Compound, Space group, System, Method, Remark, Result
monoclinic ZrO2, P2_1/c, "N-for-O substitution (N_{O}), charge +2, spin 1/2, on the O site with 3 Zr at a mean 2.09 Å, about C1 symmetry, nucleus: O with 4 Zr at 2.14 to 2.29 Å, 2.62 Å from the atom with the most spin", r²SCAN on HSE06 geometries, in a test radical the isotropic part was over 25% off the all-electron value, isotropic ¹⁷O hyperfine coupling a -3.72 MHz; axial ¹⁷O hyperfine coupling b (A∥ = a + 2b) -2.29 MHz
α-quartz SiO2, P3_221, "Sn-O pair (Sn_{Si}–O_{i}), charge +1, spin 1/2, about C1 symmetry, nucleus: O with 1 O at 1.32 Å and 1 Si at 1.74 Å, 1.32 Å from the atom with the most spin", r²SCAN on HSE06 geometries, in a test radical the isotropic part was over 25% off the all-electron value, isotropic ¹⁷O hyperfine coupling a -52.9 MHz; axial ¹⁷O hyperfine coupling b (A∥ = a + 2b) -72.5 MHz
monoclinic HfO2, P2_1/c, "N-N pair (N_{O}–N_{O}), charge +3, spin 1/2, on the O site with 3 Hf at a mean 2.08 Å and the O site with 3 Hf at a mean 2.08 Å, about C1 symmetry, nucleus: O with 4 Hf at 2.09 to 2.35 Å, 2.71 Å from the atom with the most spin", r²SCAN on HSE06 geometries, in a test radical the isotropic part was over 25% off the all-electron value, isotropic ¹⁷O hyperfine coupling a -4.57 MHz; axial ¹⁷O hyperfine coupling b (A∥ = a + 2b) -1.72 MHz
sinoite (Si2N2O), -, "O antisite on the N site (O_{N}), charge -2, spin 1/2, about C1 symmetry, nucleus: O with 2 Si at 1.60 to 1.66 Å, 1.66 Å from the atom with the most spin", PBEsol on HSE06 geometries, this charge is never the stable one, isotropic ¹⁷O hyperfine coupling a -27.3 MHz; axial ¹⁷O hyperfine coupling b (A∥ = a + 2b) -3.91 MHz; quadrupole coupling eQVzz/h of ¹⁷O -4.65 MHz; net spin on the atom (in its Voronoi cell) 0.034 electrons
ZnO, -, "Ga-vacancy pair (Ga_{Zn}–V_{Zn}), charge +1, spin 1, about Cs symmetry, nucleus: O with 3 Zn at 1.89 to 1.91 Å, 3.49 Å from the atom with the most spin", DD-PBE0 on HSE06 geometries, -, isotropic ¹⁷O hyperfine coupling a -4.18 MHz; axial ¹⁷O hyperfine coupling b (A∥ = a + 2b) -3.61 MHz; quadrupole coupling eQVzz/h of ¹⁷O 2.74 MHz; net spin on the atom (in its Voronoi cell) 0.045 electrons
tetragonal SrTiO3, I4/mcm, "Al on Ti's site, charge 0, spin 1/2, about C1 symmetry, nucleus: O with 2 Ti at 1.91 to 2.04 Å and 2 Sr at 2.65 to 2.73 Å, 2.72 Å from the atom with the most spin", DFT-HSE06, this charge is never the stable one; some of the distortion may be the host's own, isotropic ¹⁷O hyperfine coupling a -8.10 MHz; axial ¹⁷O hyperfine coupling b (A∥ = a + 2b) -9.62 MHz; quadrupole coupling eQVzz/h of ¹⁷O -1.54 MHz; field-gradient asymmetry η 0.84; net spin on the atom (in its Voronoi cell) 0.056 electrons; net s spin on the atom (in its PAW sphere) 0.001 electrons
alpha-Al2O3, R-3c, "Al vacancy (V_{Al}), charge -2, spin 1/2, about C1 symmetry, nucleus: O with 4 Al at 1.84 to 1.98 Å, 2.62 Å from the atom with the most spin", PBEsol on HSE06 geometries, -, isotropic ¹⁷O hyperfine coupling a 0.44 MHz; axial ¹⁷O hyperfine coupling b (A∥ = a + 2b) -3.39 MHz; quadrupole coupling eQVzz/h of ¹⁷O 1.93 MHz; net spin on the atom (in its Voronoi cell) 0.019 electrons
cubic In2O3, -, "H-O pair (H_{i}–O_{i}), charge 0, spin 1/2, about C1 symmetry, nucleus: O with 2 In at 2.13 to 2.18 Å and 1 O at 2.42 Å, part of the defect and with the most spin", DFT-HSE06, this charge is never the stable one, isotropic ¹⁷O hyperfine coupling a -39.0 MHz; axial ¹⁷O hyperfine coupling b (A∥ = a + 2b) -119 MHz; quadrupole coupling eQVzz/h of ¹⁷O -13.9 MHz; field-gradient asymmetry η 0.24; net spin on the atom (in its Voronoi cell) 0.787 electrons; net s spin on the atom (in its PAW sphere) 0.011 electrons
HfZrO4, Pc, "La on Hf's site, polar orthorhombic phase, Hf and Zr in alternate (001) planes, charge +1, spin 1, about C1 symmetry, nucleus: O with 1 O at 2.08 Å, 1 Hf at 2.11 Å, 1 Zr at 2.12 Å and 1 La at 2.32 Å, 5.25 Å from the atom with the most spin", PBEsol on HSE06 geometries, "a lower, rearranged state exists; the defect's images may have set the spin's place", isotropic ¹⁷O hyperfine coupling a -18.4 MHz; axial ¹⁷O hyperfine coupling b (A∥ = a + 2b) -35.0 MHz; quadrupole coupling eQVzz/h of ¹⁷O -6.71 MHz; net spin on the atom (in its Voronoi cell) 0.441 electrons
MgO, -, "C-for-O substitution (C_{O}), charge +2, spin 1, about C2v symmetry, nucleus: O with 6 Mg at 2.09 to 2.16 Å, 2.78 Å from the atom with the most spin, mean of 4 alike", r²SCAN on HSE06 geometries, this charge is never the stable one; in a test radical the isotropic part was over 25% off the all-electron value, isotropic ¹⁷O hyperfine coupling a -3.54 MHz; axial ¹⁷O hyperfine coupling b (A∥ = a + 2b) -2.56 MHz
monoclinic InGaZnO4, P2/m, "Al-F pair (Al_{Ga}–F_{i}), Ga and Zn ordered in rows, charge 0, spin 1/2, about C1 symmetry, nucleus: O with 1 Ga at 1.87 Å and 2 Zn at 1.99 to 2.01 Å, 2.34 Å from the atom with the most spin", r²SCAN on HSE06 geometries, in a test radical the isotropic part was over 25% off the all-electron value, isotropic ¹⁷O hyperfine coupling a -56.9 MHz; axial ¹⁷O hyperfine coupling b (A∥ = a + 2b) -39.4 MHz